DFT results

Al2 Au1 Lu1 (space group P4/mmm) by PBEsol => compression modulus 102 GPa
CdSc2Se4 (space group Fd-3m) by r2SCAN+rVV10 => compression modulus 67 GPa
As5 Si3 Ti4 (space group P-42m) by r2SCAN => compression modulus 131 GPa
Mg2 O4 Pt1 (space group P4₁22) by r2SCAN => compression modulus 161 GPa
Sb3 Sc7 Te6 (space group P-31m) by r2SCAN+rVV10 => compression modulus 50 GPa
KTi3N4 (space group P3m1) by r2SCAN => compression modulus 179 GPa
MoReSi3 (space group I4mm) by r2SCAN => compression modulus 243 GPa
Mg9 S2 Se5 Te2 (space group Pmn2₁) by r2SCAN => compression modulus 48 GPa
As1 Nd3 Se3 (space group R3c) by r2SCAN+rVV10 => compression modulus 74 GPa
Hf1 O8 Sn3 (space group Pmmm) by r2SCAN => compression modulus 212 GPa
Pd2 Pt1 Si1 (space group Pnma) by r2SCAN => compression modulus 188 GPa
S7 Sc6 (space group P-3) by r2SCAN+rVV10 => compression modulus 74 GPa
Fe3GaSi2 (space group P6/mmm) by r2SCAN => compression modulus 150 GPa
Bi1 Ca1 Ge1 H1 O1 Se3 (space group C2/m) by r2SCAN+rVV10 => compression modulus 37 GPa
Ga3 O5 Y12 (space group Ia-3d) by r2SCAN => compression modulus 75 GPa
Pd3 Te2 (space group R32) by PBEsol => compression modulus 96 GPa